Simulation summary

At the MACE-MPA-0+D3(BJ) (machine-learned potential) level, ordered Cd0.5Zn0.5Se0.5Te0.5 [R3m, No. 160] shows a formation energy from the elements of -0.42 eV per atom.
According to LDA, SrPbSnTiO6 [I-4] (+0.75% biaxial strain in the (100) plane) has a theoretical minimum vertical band gap of 2.901 eV.
At the PBEsol level, rutile-type ZrO2 [P4_2/mnm, No. 136] shows a volumetric mass density of 5.366 g/cc, an average nearest-neighbor distance of 2.097 Å, a unit-cell parameter a of 4.852 Å, a cell parameter along the c axis of 3.240 Å and a ⟨dNN⟩ (Zr site, 6-fold coordination) of 2.098 Å. Experiment gives ZrO2 (phase not stated) a density of 6.1 g/cm³ (ceramic, approximate value).
According to PBE, TaPb2CGe2 [P3m1] has a V/N of 23.0 Å3/atom.
According to r2SCAN+D3(BJ), MoReS2Se2 [P-6m2, No. 187] ((0001) plane strained biaxially by +1%) has a V/N of 18.9 Å3/atom.
According to r2SCAN, Zr2CSn MAX phase (under biaxial strain of +1.5% in the (0001) plane, other dimensions fixed) has an average DOS within approximately ±0.2 eV of the Fermi level of 0.371 states/eV per atom, an E_strained − E_unstrained of 7.636 meV per atom and an average in-plane normal stress (+ tensile, − compressive) of 4.498 GPa.
According to GW (G0W0 from PBE), B3 AgBr ((001) plane strained biaxially by +1%) has a theoretical band gap Eg of 2.39 eV. Experimentally, unstrained AgBr (phase not stated) has a band gap of 2.7 eV (50 K).
At the rev-vdW-DF2 level, Cu2ZnSnO4 [P4mm] shows a unit-cell parameter a of 3.867 Å, a cell parameter along the c axis of 7.752 Å, a volumetric mass density of 5.374 g/cc and an average nearest-neighbor distance of 2.001 Å.